First-principles data

Formula, Symmetry, System, Theory, Remark, Result
CoAl, Pm-3m, "O trapped at a vacancy of Al, O next to 1 Co and 4 Al, one Co atom moved from its own site to a site of Al, including the vacancy's formation, O taken from H2O with release of H2, removed Al referred to the pure element", r2SCAN+rVV10 on rescaled r2SCAN geometries, "not checked against measurements; run without spin, though r2SCAN would give the crystal moments; run without spin, though it lies lower with spin", solution energy without ZPE correction 3.89 eV; E_sol incl. r2SCAN ZPE 3.66 eV
an extra Sb atom in organosilicate glass (SiCOH) with CH2 as a quarter of its bridges, -, "charge +2, Fermi level at mid-gap, mean over cells' lowest sites", r2SCAN+rVV10 on r2SCAN geometries, not checked against measurements; the glass is a bond-switching model, dissolution energy relative to bulk Sb 5.73 eV; solution energy relative to an isolated Sb atom 2.94 eV